First-principles data

[PET-MAD-S 1.6 (machine-learned potential)] CsKBr2 (R-3m), at 1 GPa (remark: without LO-TO splitting): highest zone-center phonon = 134 cm-1
[r2SCAN] ZnSiO3 (Amm2) (remark: without LO-TO splitting): highest zone-center phonon = 1003 cm-1
[MACE-MPA-0 (machine-learned potential)] MnNb2Ta (No. 71) (remark: without LO-TO splitting): highest zone-center phonon = 262 cm-1
[r2SCAN] SnPtLa (No. 187) (remark: without LO-TO splitting): highest zone-center phonon = 172 cm-1
[PET-OMat-S (machine-learned potential)] Cd2Mg2KSb3 (No. 166) (remark: without LO-TO splitting): highest zone-center phonon = 267 cm-1
[r2SCAN+D3(BJ)] ScSb3SeTe5 (Pm) (remark: without LO-TO splitting): highest zone-center phonon = 235 cm-1
[PBEsol] Ni2PtCoFe2 (No. 99), -2.4% biaxial strain in the (110) plane, other dimensions held (remark: without LO-TO splitting): highest zone-center phonon = 317 cm-1
[PET-OMat-S+D3(BJ) (machine-learned potential)] CdLiSb (No. 186) (remark: without LO-TO splitting): highest zone-center phonon = 209 cm-1
[LDA] Sb4TeSe5 (No. 8) (remark: without LO-TO splitting): highest zone-center phonon = 200 cm-1
[Stillinger-Weber (force field)] Cd5S4Se (No. 8) (remark: without LO-TO splitting): highest zone-center phonon = 378 cm-1
[r2SCAN] InAl3SbAs3 (P3m1), -1.5% biaxial strain in the (10-10) plane (remark: without LO-TO splitting): highest zone-center phonon = 383 cm-1
[r2SCAN] Sn2As2Te5 (No. 8), on the lattice of Sn2Sb2Te5 (remark: without LO-TO splitting): highest zone-center phonon = 179 cm-1
[r2SCAN] InPO2 (No. 166) (remark: without LO-TO splitting): highest zone-center phonon = 512 cm-1
[r2SCAN] ZnLiY4 (No. 123) (remark: without LO-TO splitting): highest zone-center phonon = 336 cm-1
[PBEsol] Zr2HfTi (No. 65) (remark: without LO-TO splitting): highest zone-center phonon = 184 cm-1
[PBEsol] Ga5In3P2As6 (No. 160), +0.8% biaxial strain in the (0001) plane (remark: without LO-TO splitting): highest zone-center phonon = 346 cm-1
[HSE06] Cd4SSeTe2 (No. 160), +1% biaxial strain in the (0001) plane (remark: without LO-TO splitting): highest zone-center phonon = 267 cm-1
[PBEsol] GaB3As4 (No. 164) (remark: without LO-TO splitting): highest zone-center phonon = 784 cm-1
[PBEsol] Al2Mo3W3C4 (No. 156) (remark: without LO-TO splitting): highest zone-center phonon = 667 cm-1
[PBEsol] BaNaAs (No. 194) (remark: without LO-TO splitting): highest zone-center phonon = 172 cm-1
[optPBE-vdW] SnCuZr2 (No. 123) (remark: without LO-TO splitting): highest zone-center phonon = 230 cm-1
[r2SCAN] GaCd2LiTe4 (No. 121) (remark: without LO-TO splitting): highest zone-center phonon = 295 cm-1
[r2SCAN] GeHfO4 (Cmmm) (remark: without LO-TO splitting): highest zone-center phonon = 820 cm-1
[BEEF-vdW] Au3Pt2Sr (No. 191) (remark: without LO-TO splitting): highest zone-center phonon = 176 cm-1
[PBEsol] Sn2Pd3Sc2 (No. 160) (remark: without LO-TO splitting): highest zone-center phonon = 230 cm-1
[r2SCAN+D3(BJ)] Hf3S3SeTe2 (No. 157) (remark: without LO-TO splitting): highest zone-center phonon = 291 cm-1
[EAM (force field)] Pt3NiTa6 (No. 38) (remark: without LO-TO splitting): highest zone-center phonon = 171 cm-1
[BEEF-vdW] MgRhCuSn (F-43m) (remark: without LO-TO splitting): highest zone-center phonon = 251 cm-1
[PET-OMAD-S (machine-learned potential)] In4Te3 (No. 166), on the lattice of Bi4Te3 (remark: without LO-TO splitting): highest zone-center phonon = 107 cm-1
[r2SCAN] MoInO4F (No. 12) (remark: without LO-TO splitting): highest zone-center phonon = 994 cm-1
[r2SCAN] Zn2AcPN4 (No. 121), +2.25% biaxial strain in the (100) plane, other dimensions held (remark: without LO-TO splitting): highest zone-center phonon = 821 cm-1
[PET-OMat-S (machine-learned potential)] Hg3MgSe2Te2 (No. 35) (remark: without LO-TO splitting): highest zone-center phonon = 266 cm-1